Computed values

Within transition-state theory on optB88-vdW//r²SCAN+rVV10, the reaction [C2H3O2]* + Hf(MeCp)2Me2 → Me* + [C2H3O2]Hf(MeCp)2Me (Hf(MeCp)2Me2 = dimethylbis(methylcyclopentadienyl)hafnium) at a full inhibitor layer of acetic acid (bound by AcOH + OH* → C2H3O2* + H2O; 3.4 per nm²) on a-SiO<sub>2</sub> with a surface OH coverage of 4.1 per nm² (surface cell area 1.45 nm², p = 10 Pa) (remark: not checked against measurements; an unconfirmed saddle; one patch of a glass that a learned potential made; the slab has a lower form; with estimated vibrations) is found to have an Arrhenius activation energy of the surface reaction starting from the adsorbed state at 250 °C of 1.38 eV, a lg(k/s⁻¹) for the reaction starting from the adsorbed state, 250 °C of -1.0, a base-10 logarithm of the reverse rate coefficient in s⁻¹ at 250 °C of -7.0 and a log10 of the reactive uptake coefficient at 250 °C of -9.5.

Within transition-state theory on rev-vdW-DF2//r²SCAN+rVV10, the reaction SiMe3(NEt2) → C7H18NSi* + H* (by C-H scission; SiMe3(NEt2) = (diethylamino)trimethylsilane) on clean (110) facet of W (surface cell area 1.13 nm², p = 10 Pa) (remark: this method missed its lab check on sticking probabilities) is found to have an Arrhenius activation energy of the surface reaction starting from the adsorbed state at 250 °C of 0.30 eV, a lg(k/s⁻¹) for the reaction starting from the adsorbed state, 250 °C of 8.9, a base-10 logarithm of the reverse rate coefficient in s⁻¹ at 250 °C of -0.2 and a log10 of the reactive uptake coefficient at 250 °C of -1.7.

Within transition-state theory on rev-vdW-DF2//r²SCAN+rVV10, the reaction Ru(tmm)(CO)3 → Ru(tmm)(CO)2* + CO (Ru(tmm)(CO)3 = tricarbonyl(trimethylenemethane)ruthenium) on a-Al<sub>2</sub>O<sub>3</sub> with a surface OH coverage of 7.2 per nm² (surface cell area 1.11 nm², p = 10 Pa) (remark: this method missed its lab check on sticking probabilities; a lower path may exist; one patch of a glass that a learned potential made; the slab has a lower form) is found to have an Arrhenius activation energy of the surface reaction starting from the adsorbed state at 250 °C of 1.52 eV, a lg(k/s⁻¹) for the reaction starting from the adsorbed state, 250 °C of -1.5, a base-10 logarithm of the reverse rate coefficient in s⁻¹ at 250 °C of 7.9 and a log10 of the reactive uptake coefficient at 250 °C of -13.5.

The reaction O-H* + HfCp2Me2 → O-Hf(C5H5)2Me* + CH4 (HfCp2Me2 = bis(cyclopentadienyl)dimethylhafnium) on β-Si<sub>3</sub>N<sub>4</sub>(0001) slab carrying 6.0 OH and 6.0 NH surface groups per nm² (surface cell area 1.50 nm², p = 10 Pa) was studied in transition-state theory on optB88-vdW//r²SCAN+rVV10 (remark: r2SCAN+rVV10 missed its lab check on sticking probabilities; the slab has a lower form), where its Arrhenius activation energy of the surface reaction starting from the adsorbed state at 250 °C equals 0.30 eV, its lg(k/s⁻¹) for the reaction starting from the adsorbed state, 250 °C equals 9.1, its base-10 logarithm of the reverse rate coefficient in s⁻¹ at 250 °C equals -10.8 and its log10 of the reactive uptake coefficient at 250 °C equals -2.0.